Crystal, Symmetry, System, Functional, Remark, Result
Mg₃CdTe₄, "P4̄3m, cubic", "Co interstitial (Coᵢ), ordered compound, μ_i set to the pure elements", HSE06, a lower state may be missing; a hybrid suits this metal reservoir poorly; not checked against measurements, formation energy for E_F in the middle of the band gap 0.81 eV; preferred defect charge q with the electron chemical potential at mid-gap 1 e; E_form at the VBM (q = +2) -1.27 eV; E_form at the VBM (q = +1) -0.56 eV; E_form at the VBM (q = -1) 4.47 eV
Al₂SbAs, "P4̄m2, tetragonal", "N interstitial (Nᵢ), ordered compound, μ_i set to the pure elements", rev-vdW-DF2 with HSE06 band edges, a lower state may be missing; not checked against measurements, formation energy for E_F in the middle of the band gap 1.05 eV; preferred defect charge q with the electron chemical potential at mid-gap 0.00 e
MgZn₃Se₄, "P4̄3m, cubic", "Be-on-Zn substitution (Be_Zn), ordered compound, μ_i set to the pure elements", r²SCAN with HSE06 band edges, not checked against measurements, formation energy for E_F in the middle of the band gap 0.05 eV; preferred defect charge q with the electron chemical potential at mid-gap 0.00 e
MgZnO₂, "Pmc2₁, orthorhombic", "Pt interstitial (Ptᵢ), ordered compound, μ_i set to the pure elements", rev-vdW-DF2 with HSE06 band edges, a lower state may be missing; not checked against measurements, formation energy for E_F in the middle of the band gap 4.64 eV; preferred defect charge q with the electron chemical potential at mid-gap 0.00 e
hafnon (hafnium(IV) silicate), -, "Br-on-O substitution (Br_O), each chemical potential set to the energy per atom of the pure element", r²SCAN with HSE06 band edges, not converged with the cell's size; not checked against measurements, formation energy for E_F in the middle of the band gap 7.14 eV; preferred defect charge q with the electron chemical potential at mid-gap 1 e
zinc blende cadmium(II) telluride, "F4̄3m, cubic", "Al interstitial (Alᵢ), each chemical potential set to the energy per atom of the pure element", r²SCAN+rVV10 with HSE06 band edges, a lower state may be missing; the guest may have taken a host atom's site; not checked against measurements, formation energy for E_F in the middle of the band gap 1.71 eV; preferred defect charge q with the electron chemical potential at mid-gap 2 e
orthorhombic diantimony triselenide, -, "N interstitial (Nᵢ), each chemical potential set to the energy per atom of the pure element", HSE06, a lower state may be missing; not checked against measurements, formation energy for E_F in the middle of the band gap 2.33 eV; preferred defect charge q with the electron chemical potential at mid-gap -1 e; E_form at the VBM (q = +3) 1.52 eV; E_form at the VBM (q = +1) 2.18 eV; E_form at the VBM (q = -1) 3.05 eV; E_form at the VBM (q = -3) 5.20 eV
Ge₄Se₃S, "P1̄, triclinic", "I-on-S substitution (I_S), ordered compound, μ_i set to the pure elements", r²SCAN+rVV10 with HSE06 band edges, not converged with the cell's size; not checked against measurements, formation energy for E_F in the middle of the band gap 1.09 eV; preferred defect charge q with the electron chemical potential at mid-gap 1 e
InAl₃As₄, "P4̄3m, cubic", "Mg-on-Al substitution (Mg_Al), ordered compound, μ_i set to the pure elements", rev-vdW-DF2 with HSE06 band edges, not checked against measurements, formation energy for E_F in the middle of the band gap 0.17 eV; preferred defect charge q with the electron chemical potential at mid-gap -1 e
1T-hafnium(IV) sulfide, "P3̄m1, trigonal", "K-on-Hf substitution (K_Hf), each chemical potential set to the energy per atom of the pure element", rev-vdW-DF2 with HSE06 band edges, a lower state may be missing; not checked against measurements, formation energy for E_F in the middle of the band gap 5.26 eV; preferred defect charge q with the electron chemical potential at mid-gap -3 e
HfZrO4, P21, "Ce on Hf's site, an ordered alloy, with the pure elements as reservoirs", rev-vdW-DF2 with HSE06 band edges, not checked against measurements, formation energy for E_F in the middle of the band gap 0.87 eV; preferred defect charge q with the electron chemical potential at mid-gap 0.00 e
rock salt lead monoselenide, "Fm3̄m, cubic", "As interstitial (Asᵢ), each chemical potential set to the energy per atom of the pure element", r²SCAN+rVV10 with HSE06 band edges, a lower state may be missing; not checked against measurements, formation energy for E_F in the middle of the band gap 2.61 eV; preferred defect charge q with the electron chemical potential at mid-gap 1 e
alpha-molybdenum(IV) telluride, -, "Cr interstitial (Crᵢ), each chemical potential set to the energy per atom of the pure element", HSE06, a lower state may be missing; a hybrid suits this metal reservoir poorly; not checked against measurements, formation energy for E_F in the middle of the band gap 1.59 eV; preferred defect charge q with the electron chemical potential at mid-gap 0.00 e; E_form at the VBM (q = +2) 0.52 eV; E_form at the VBM (q = 0) 1.59 eV; E_form at the VBM (q = -1) 2.42 eV
LiNbO3-type lithium metatantalate, -, "Sc-on-Li substitution (Sc_Li), each chemical potential set to the energy per atom of the pure element", HSE06, a hybrid suits this metal reservoir poorly; not checked against measurements, formation energy for E_F in the middle of the band gap -4.56 eV; preferred defect charge q with the electron chemical potential at mid-gap 2 e; E_form at the VBM (q = +2) -9.99 eV
rock salt lead monosulfide, -, "Gd-on-Pb substitution (Gd_Pb), each chemical potential set to the energy per atom of the pure element", HSE06, the guest's 4f shell is frozen; not checked against measurements, formation energy for E_F in the middle of the band gap -4.36 eV; preferred defect charge q with the electron chemical potential at mid-gap 1 e; E_form at the VBM (q = +1) -4.76 eV
Ge₄SeS₃, "P1̄, triclinic", "F interstitial (Fᵢ), ordered compound, μ_i set to the pure elements", HSE06, a lower state may be missing; not checked against measurements, formation energy for E_F in the middle of the band gap -2.22 eV; preferred defect charge q with the electron chemical potential at mid-gap 1 e; E_form at the VBM (q = +1) -3.04 eV; E_form at the VBM (q = -1) -1.02 eV
rhombohedral barium metatitanate, "R3m, rhombohedral", "Er-on-Ti substitution (Er_Ti), each chemical potential set to the energy per atom of the pure element", HSE06, a hybrid suits this metal reservoir poorly; the guest's 4f shell is frozen; not checked against measurements, formation energy for E_F in the middle of the band gap 0.81 eV; preferred defect charge q with the electron chemical potential at mid-gap -1 e; E_form at the VBM (q = +1) 1.41 eV; E_form at the VBM (q = -1) 2.89 eV
α-diarsenic tritelluride, "C2/m, monoclinic", "Gd-on-As substitution (Gd_As), 4i Wyckoff site, 3 Te neighbours, mean distance 2.67 Å, chemical potentials set to the elemental phases", rev-vdW-DF2 with HSE06 band edges, a lower state may be missing; the guest's 4f shell is frozen; not checked against measurements, formation energy for E_F in the middle of the band gap -3.09 eV; preferred defect charge q with the electron chemical potential at mid-gap 0.00 e
hexagonal lanthanum sesquioxide, -, "Cu-on-La substitution (Cu_La), each chemical potential set to the energy per atom of the pure element", rev-vdW-DF2 with HSE06 band edges, not checked against measurements, formation energy for E_F in the middle of the band gap 7.16 eV; preferred defect charge q with the electron chemical potential at mid-gap -2 e
zinc blende gallium monophosphide, -, "Sr-on-Ga substitution (Sr_Ga), each chemical potential set to the energy per atom of the pure element", r²SCAN with HSE06 band edges, not converged with the cell's size; not checked against measurements, formation energy for E_F in the middle of the band gap 1.55 eV; preferred defect charge q with the electron chemical potential at mid-gap -1 e
rutile GeO2, P42/mnm, "vanadium (V, which isn't a vacancy) on Ge's site, with the pure elements as reservoirs", r²SCAN with HSE06 band edges, not checked against measurements, formation energy for E_F in the middle of the band gap -2.43 eV; preferred defect charge q with the electron chemical potential at mid-gap 0.00 e